| formula | case | theory | remark | log10 of the rate constant of the reaction from the adsorbed state in s⁻¹ (250 °C) |
|---|---|---|---|---|
| amorphous SiO2 with 4.1×10¹⁴ OH/cm² | reaction O-[C4H12NSi]* + AlMe3 → O-AlMe2* + [C4H12NSi]Me (AlMe3 = trimethylaluminium) at a full inhibitor layer of bis(dimethylamino)dimethylsilane (bound by SiMe2(NMe2)2 + H* → SiC4H12N* + C2H7N; 2.1 per nm²), less one molecule per cell,, in-plane cell area 1.45 nm², pressure of the gas 10 Pa | transition-state theory on HSE06-D3(BJ)//r2SCAN+rVV10 | not checked against measurements; one patch of a glass that a learned potential made; the reference layer relaxed to a lower form; the slab has a lower form; with estimated vibrations | -8.0 |